First-principles data

Calculations on substitutional Mg on the Hf site (Mg(Hf)) in ordered Hf0.5Zr0.5O2 (space group Pc, monoclinic) (polar orthorhombic phase, Hf and Zr in alternate (001) planes, charge -1, spin 1/2, about C1 symmetry, nucleus: O with 1 Hf at 1.99 Å, 1 Zr at 2.08 Å and 1 Mg at 2.16 Å, 2.67 Å from the atom with the most spin) with r²SCAN on HSE06 geometries (remark: in a test radical the isotropic part was over 25% off the all-electron value) yield an isotropic ¹⁷O hyperfine coupling a of -10.1 MHz and an axial ¹⁷O hyperfine coupling b (A∥ = a + 2b) of -9.93 MHz.